Calculated properties

formula & space group & system & theory & remark & result \\
\hline
CdZn4S3Te2 & R3m & - & Stillinger-Weber (force field) & - & elastic stiffness constant C44 27.91 GPa; Hill-averaged Poisson ratio 0.325; speed of sound (longitudinal, polycrystalline) 5.282 km s⁻¹; transverse sound velocity v_t of the polycrystalline aggregate 2.689 km s⁻¹; Debye temperature derived from elastic moduli 310.1 K \\
Hf4ZnSn & C2/m & (010) surface, 5.4 Å film & DFT (PBE) & - & calculated electronic band gap 0.00 eV \\
Li2NbBiO6 & R3 & neutral Li vacancy (site 2 of 2), 40-atom cell, from the pure elements & MACE-MPA-0 (machine-learned potential) & - & formation energy E_f 4.46 eV \\
MgCuO2 & No. 141 & - & DFT (PBE) & - & formation energy per atom -1.61 eV atom⁻¹ \\
Ge3SiO8 & No. 5 & Vac_O (q = 0) (site 3 of 4), 24-atom cell & r2SCAN meta-GGA & - & average outward breathing displacement of the defect's nearest neighbours -0.289 Å; maximum atomic displacement in the host lattice 0.509 Å \\
ZrMoS4 & No. 187 & Br_S (next to 3 Zr), 1 in 16 & PBE+D3(BJ) & doubtful & density of states within about 0.4 eV of the Fermi energy 0.267 states/eV per atom \\
MgCd2O3(11-20) & No. 156 & 5.2 Å film & DFT (PBE) & - & conduction band minimum below the vacuum level 4.25 eV \\
L10 NiFe(110) & - & 7.0 Å film & DFT-LDA & - & magnetic moment 1.68 μB/atom \\
Ta2VC3(001) & No. 71 & 13.7 Å film & DFT (PBE) & - & work function φ 3.99 eV \\
MnNiO2 & P4/mmm & (110) surface, 6.5 Å film & DFT-LDA & not the ground state; doubtful & magnetic moment 1.48 μB/atom \\
Bi2RuFeO6 & No. 146 & - & SCAN & - & magnetic moment 0.49 μB/atom \\
AlBAs2(11-20) & No. 160 & 5.5 Å film & DFT (PBEsol) & - & ionisation energy 4.32 eV \\